Simulation summary

Calculations on Rb6AuCuO2 [P-6m2] with GGA-PBEsol (remark: doubtful) yield a hole mass (harmonic mean over directions) of 4.073 m_e.
Calculations on CsCdIBr2 [P4/mmm] with r²SCAN yield a hole mass (harmonic mean over directions) of 0.721 m_e.
With WC, we obtain for BaSrTi2O6 [Cm] (+1.5% shear strain between [100] and [010]) (remark: doubtful) a hole mass (harmonic mean over directions) of 1.181 m_e.
Calculations on a sheet of VReS4 with BLYP yield a hole mass (harmonic mean over directions) of 2.936 m_e.
With GGA-PBE, we obtain for Ba2Sb2O5 [P21/c] (+2% biaxial strain in the (001) plane, other dimensions held) (remark: doubtful) a hole mass (harmonic mean over directions) of 1.492 m_e.
With GGA-PBEsol, we obtain for Pb3HfTi2O9 [Cmmm] (remark: doubtful) a hole mass (harmonic mean over directions) of 0.451 m_e.
Calculations on SbNbO4 [Cmmm] with GGA-PBEsol yield a hole mass (harmonic mean over directions) of 0.982 m_e.
Calculations on Al4PAsSb2 [R3m] with PBE+D3(BJ) yield a hole mass (harmonic mean over directions) of 0.248 m_e.
With DFT-LDA, we obtain for ordered ZnSe0.5S0.5 [P3m1] a hole mass (harmonic mean over directions) of 0.304 m_e.
With GGA-PBEsol, we obtain for Sc3InAl2N6 [C2] a hole mass (harmonic mean over directions) of 0.500 m_e.
With GGA-PBE, we obtain for Sr2HfZrO6 [Pmma] (remark: doubtful) a hole mass (harmonic mean over directions) of 2.217 m_e.
With GLLB-SC, we obtain for In2Ge2O7 [Fd-3m] ((001) biaxial strain, ε∥ = +3.6%, ε⊥ = 0) (remark: doubtful) a hole mass (harmonic mean over directions) of 1.204 m_e.
With GGA-PBEsol, we obtain for LaScB2Se6 [R-3] (at the lattice parameters of LaScB2S6) a hole mass (harmonic mean over directions) of 0.404 m_e.
With WC, we obtain for wurtzite MgO (6 GPa) a hole mass (harmonic mean over directions) of 0.833 m_e.
Calculations on CdPbSSe [P3m1] with GLLB-SC yield a hole mass (harmonic mean over directions) of 1.005 m_e.
Calculations on PbGa2O4 [Ama2] with GGA-PBEsol (remark: doubtful) yield a hole mass (harmonic mean over directions) of 2.337 m_e.
Calculations on Ba2ZrTiO6 [P4/mmm] (+3.6% shear, axes [100] and [001]) with GGA-PBEsol (remark: doubtful) yield a hole mass (harmonic mean over directions) of 1.239 m_e.
Calculations on a 2D form of SnSb2Te4 (isotropic in-plane strain of +1.5%) with DFT-LDA yield a hole mass (harmonic mean over directions) of 0.363 m_e, an energy relative to the unstrained cell of 2.857 meV/atom and a mean in-plane stress, positive in tension of 1.566 N/m.
Calculations on TlInSeTe [Ima2] ((010)-plane biaxial strain: -2%) with GGA-PBE yield a hole mass (harmonic mean over directions) of 0.331 m_e, an energy relative to the unstrained cell of 3.714 meV/atom and a mean in-plane stress, positive in tension of -0.938 GPa.
With r2SCAN+SOC, we obtain for BaPbHf2O6 [P4/mmm] ((001)-plane biaxial strain: -0.8%) a hole mass (harmonic mean over directions) of 0.555 m_e, an energy relative to the unstrained cell of 2.258 meV/atom and a mean in-plane stress, positive in tension of -3.207 GPa.
With r²SCAN, we obtain for calcite-type GaBO3 ((10-10)-plane biaxial strain: +2%) (remark: doubtful) a hole mass (harmonic mean over directions) of 1.673 m_e.
With GGA-PBEsol, we obtain for HfZrO4 [P4/mmm] (remark: doubtful) a hole mass (harmonic mean over directions) of 0.781 m_e.
Calculations on MgPb2S2Se [Imm2] with optB86b-vdW (remark: doubtful) yield a hole mass (harmonic mean over directions) of 0.341 m_e.
Calculations on Cu6Hg3As4S12 [R3] (+0.5% uniaxial strain along [0001]) with revPBE+D3(BJ) yield a hole mass (harmonic mean over directions) of 0.271 m_e and a uniaxial stress, positive in tension of 0.395 GPa.